First-principles data

Compound  Symmetry  System  Method  Remark  Result
gas-phase reaction Rh(allyl)(CO)3 → Rh(CO)3 + allyl  -  -  a collision-limit estimate on ωB97M(2)//PBE0-D3(BJ)  not checked against measurements; far from the other functionals  upper limit of log10 k∞ (k∞ in s⁻¹) at 200 °C -9.1; upper limit of log10 k∞ (k∞ in s⁻¹) at 300 °C -4.0; upper limit of log10 k∞ (k∞ in s⁻¹) at 400 °C -0.4
gaseous Ti(CH3CH(CH3)O)4  -  10 Pa in 100 Pa of N2  unimolecular rate theory on ωB97M-V//PBE0-D3(BJ)  this method missed its lab check on main-group rates  log₁₀ of the overall single-step unimolecular decomposition rate (s⁻¹) at 100 °C -12.9; log₁₀ of the overall single-step unimolecular decomposition rate (s⁻¹) at 200 °C -7.2; log₁₀ of the overall single-step unimolecular decomposition rate (s⁻¹) at 300 °C -3.5; log₁₀ of the overall single-step unimolecular decomposition rate (s⁻¹) at 400 °C -0.9; temperature at which the total single-step unimolecular decomposition rate constant reaches 0.01 s⁻¹ 355 °C
amorphous multicomponent oxide with In, Ga and Zn cations in a mole ratio of 2:2:1  -  O atom (bonded to 3 In and 1 Zn; 3.24 Å from the defect) at interstitial H (charge -1; as H on metal; nearest metals In at 1.9 Å, In at 2.0 Å, Zn at 2.5 Å, Ga at 2.7 Å and Zn at 3.1 Å)  r2SCAN  not checked against measurements; a learned potential made the glass; usually not the lowest form at this charge; includes a lasting rearrangement of the glass; without the cell's charged background, about 0.2 eV higher per unit of positive charge; with the core hole its sign may differ  O 1s BE shift (initial state only) vs. mean O BE of the defect-free film 0.38 eV; initial-state O 1s core-level binding energy shift relative to the same atom in the defect-free structure 0.23 eV
amorphous HfO2 with 6.7 OH per nm²  -  intact adsorbed acetone, coverage 0.84 per nm²  r2SCAN on r2SCAN+rVV10 geometries  one small patch, and a learned potential made the glass; a bond of the surface opens  vacuum-level shift upon adsorption (vs. the adsorbate-free surface) 0.15 eV
clean W(110)  -  reaction Mo(CO)6 → Mo(CO)6* (between the inhibitors) at a full inhibitor layer of butyl(dimethylamino)dimethylsilane (bound by SiMe2(nBu)(NMe2) → SiC8H20N* + ½ H2; 2.0 per nm²), 1.48 nm² cell  r2SCAN+rVV10  not checked against measurements; the inhibitors move aside, over an unknown barrier  ΔE_r for forming the adsorbed products from the non-interacting reactants -3.63 eV
bixbyite indium sesquioxide  Ia-3, no. 206  Al atom occupying an In lattice site, S6-symmetric In site, neutral, 1e20 defects/cm³  PBEsol (partly with r2SCAN force constants) + T-matrix and Boltzmann transport  the same calculation in r2SCAN missed its lab check  average phonon-defect relaxation rate 1/τ at 0.5 THz, force-constant change only 0.0050 ns⁻¹; average phonon-defect relaxation rate 1/τ at 1 THz, force-constant change only 0.073 ns⁻¹; average phonon-defect relaxation rate 1/τ at 1.5 THz, force-constant change only 0.38 ns⁻¹; average phonon-defect relaxation rate 1/τ at 2 THz, force-constant change only 1.5 ns⁻¹; average phonon-defect relaxation rate 1/τ at 3 THz, force-constant change only 15 ns⁻¹; average phonon-defect relaxation rate 1/τ at 4 THz, force-constant change only 12 ns⁻¹
WF6 adsorbed at the a-SiO2 surface with an F density of 4.1 per nm²  -  coverage 0.69 per nm², intact  r2SCAN+rVV10  one small patch, and a learned potential made the glass; the surface is metastable, as it has a lower form  slab deformation energy 0.00 eV; E(adsorbate in adsorbed geometry) − E(relaxed free adsorbate) 0.00 eV; ΔE_int of the deformed adsorbate and slab -0.51 eV; E_c^nl contribution to E_ads -0.33 eV
melt-quenched amorphous InGaZnO4 (quench rate 270 K/ps)  -  O atom (bonded to 2 In and 2 Zn; to 2 In and 1 Zn without the defect; 2.73 Å from the defect) at an O vacancy holding one H (charge -1; as H on metal; the missing O was bonded to 1 In, 1 Ga and 1 Zn; nearest metals Zn at 1.6 Å, In at 2.0 Å, Ga at 2.5 Å, Zn at 3.1 Å and Zn at 3.5 Å)  r2SCAN  such values missed their lab check; a learned potential made the glass; it may ionize in a larger cell; metals trap two of the electrons, and in HSE06 such forms are almost never as stable as charge +1; includes a lasting rearrangement of the glass  electric quadrupole coupling constant C_Q of the O-17 nucleus 1.10 MHz; EFG tensor asymmetry 0.22
self-trapped holes (a peroxide at charge +2) in amorphous In-Ga-Zn oxide (In:Ga:Zn = 2:3:1)  -  on atoms within a few Å of an O site at the top of the valence band, originally bonded to Ga at 1.90 Å, Zn at 1.96 Å, In at 2.09 Å, Fermi level at the conduction band minimum, against the perfect film  DD-PBE0  a learned potential made the glass; not checked against measurements, and a related check on crystals missed; a single hole may be bound too weakly; one site in one model  defect formation energy E^f[X^q] for q = +1 2.52 eV
gas-phase reaction YCp3(thf) → YCp3 + THF  -  thf: tetrahydrofuran  a collision-limit estimate on r2SCAN-D4//PBE0-D3(BJ)  not checked against measurements; at the collision or kT/h limit  upper limit of log10 k∞ (k∞ in s⁻¹) at 400 °C 13.1
clean Ru(0001)  -  hexanethiol adsorbed, 1.01 nm² cell  transition-state theory on optB88-vdW//r2SCAN+rVV10  not checked against measurements  activation energy for molecular desorption from the Arrhenius equation at 250 °C 1.92 eV; log10[k_des,mol (s⁻¹)] at 150 °C -4.2; log10[k_des,mol (s⁻¹)] at 250 °C 0.2; log10[k_des,mol (s⁻¹)] at 350 °C 3.2; log10[k_des,mol (s⁻¹)] at 450 °C 5.3
Cu2O(111) clean surface  -  reaction SiMe3(NMe2) → SiMe3* + NMe2* (dissociative adsorption), 1.24 nm² cell  rev-vdW-DF2//r2SCAN+rVV10  r2SCAN+rVV10 missed its lab check on barriers; the reference surface relaxed to a lower form  activation barrier from the adsorbed state 1.10 eV; relative energy of the transition state (zero = separated reactants) -0.31 eV; reverse activation barrier E_a(rev) 0.63 eV
BaCuN  C2/c  r2SCAN structure, axes b < c < a  LAK + Boltzmann transport with a constant mean free path  the same calculation in r2SCAN missed its lab check; its Fermi surface is small, so slight doping could change this greatly; it has a gap, or nearly one, in some functional, so may be no metal; so anisotropic that a polycrystal's value can lie far from the mean  directionally averaged low-field Hall coefficient R_0 at T = 295 K -1610 ×10⁻¹⁰ m³/C
clean TiN(100) surface  -  full inhibitor layer of butanoic acid (bound by nPrCOOH → C4H7O2* + ½ H2), 1.78 nm² cell, 5.6 molecules per nm²  RPBE//r2SCAN+rVV10  r2SCAN+rVV10 missed its lab check on layers' densities and losses; its electronic state is in doubt  average energy change of the reaction per molecule -1.01 eV; reaction energy for re-adsorption of the most weakly bound molecule 0.37 eV
rutile-type TiO2 with 2 substitutional Sc on the Ti sublattice and 1 vacancy on the O sublattice per 8-formula-unit cell  -  lowest arrangement found, (110) film at +2% biaxial strain, space group Cm  PBEsol  not checked against measurements; for one orientation of the dopants  computed VBM–CBM gap 2.17 eV
SiC  F-43m  Si on C's site at the Si core of the Lomer edge dislocation, Burgers vector 1/2⟨110⟩, line along ⟨110⟩, glide plane (001), core structure: 5/7 ring, one defect per 12.3 Å of line  r2SCAN  the crystal between the cell's cores is strongly sheared  d_NN(Si) at the dislocation core, q = 0 2.25 Å; Loewdin partial charge of the silicon atom at the dislocation core, for overall defect charge 0 -0.20 e; lowest-energy site to core center distance (q = 0) 1.0 Å; Voronoi excess volume, before segregation, of its most favourable core site at charge 0 32.7 %
amorphous multicomponent oxide with In, Ga and Zn cations in a mole ratio of 1:1:4  -  Zn atom (neighbours O at 1.88, 2.01 and 2.02 Å; H at 1.63 Å; nearest metal Zn at 2.72 Å; 1.63 Å from the defect) at an O vacancy holding one H (charge -1; as H on metal; the missing O was bonded to 1 Ga and 2 Zn; nearest metals Zn at 1.6 Å, Zn at 1.7 Å, Zn at 2.1 Å, Zn at 2.2 Å and Zn at 3.3 Å)  r2SCAN ΔSCF  not checked against measurements; a learned potential made the glass; it may ionize in a larger cell; metals trap two of the electrons, and in HSE06 such forms are almost never as stable as charge +1; includes a lasting rearrangement of the glass; without the cell's charged background, about 0.2 eV higher per unit of positive charge  Zn 2p binding energy relative to the average for zinc in the defect-free film 0.23 eV
indium zinc oxide (amorphous, 5 In per 1 Zn)  -  In atom (bonded to 6 O; 2.88 Å from the defect) at interstitial H (charge -1; as a hydroxyl; nearest metals In at 2.6 Å, In at 2.7 Å, In at 2.8 Å, In at 2.9 Å and In at 2.9 Å)  LAK on r2SCAN geometries  such values missed their lab check, which had only other elements; a learned potential made the glass; it may ionize in a larger cell; metals trap two of the electrons, and in HSE06 such forms are almost never as stable as charge +1; includes a lasting rearrangement of the glass  ¹¹⁵In nuclear quadrupole coupling constant (C_Q) 201 MHz
Ge(100)-(2×1), with one F on each dimer atom  -  etch step (*Ge)2GeF2 + HF(g) → (*Ge)GeF3 + *GeH (HF breaking the Ge-Ge back bond; once the site has reacted with 1 F2), 1.28 nm² cell  HSE06-D3(BJ)//r2SCAN+rVV10  r2SCAN+rVV10 missed its lab check on barriers  energy barrier from the adsorbed reactants to the transition state 1.81 eV; transition state energy E_TS referenced to the free reactants 1.37 eV; backward barrier 1.19 eV
zinc-blende GeSi  F-43m  Pt on Ge's site, ordered model, neutral  PBEsol  rough, as its electronic state depends on the k-points; rough, as an atom is too loosely held to be harmonic; the force constants are rough  on-site force constant of Pt along the softest direction 13.3 eV/Å²; on-site IFC of Pt (intermediate axis) 13.3 eV/Å²; largest eigenvalue of the on-site force-constant matrix of Pt 18.8 eV/Å²
amorphous Al2O3 film surface with an areal OH density of 7.2/nm²  -  reaction O-H* + BuCN → O-(BuCN·H)* (BuCN = pentanenitrile), 1.11 nm² cell  HSE06-D3(BJ)//r2SCAN+rVV10  not checked against measurements; one patch of a glass that a learned potential made; the slab has a lower form  ΔE_r for forming the adsorbed products from the non-interacting reactants -0.80 eV
isolated slab with 8 metal-atom layers built from bulk P21/c ZrO2 in the (-101) orientation  -  with 3 H2O taken up on each face per 35 Å² cell  LDA on r2SCAN+rVV10 geometries  not checked against measurements; sensitive to the arrangement of H  magnitude of the vacuum-level step across the film 0.00 eV
beta-silicon nitride  P6_3/m, no. 176  Zr atom occupying a Si lattice site, neutral  r2SCAN  -  shortest Zr–N distance around Zr (×3) 2.00 Å; longitudinal force constant Φ_L(Zr–N) for the 3 N atoms nearest to Zr 18.1 eV/Å²; d(Zr–N) for the 4th nearest N atom 2.02 Å; bond-stretching force constant k between Zr and its 4th closest N atom 16.1 eV/Å²
Al0.75Sc0.25N, layered hexagonal, buckling suppressed by constraint, La dopant on 12.5% of cation sites  -  stress-free, one quasi-random Al30Sc12La6N48 cell  HSE06 on r2SCAN+rVV10 geometries  not checked against measurements  valence-band-edge shift from the wurtzite phase, referenced to the anions 0.44 eV; CBO with respect to the wurtzite phase (anion-aligned, positive if higher than in wurtzite) -0.43 eV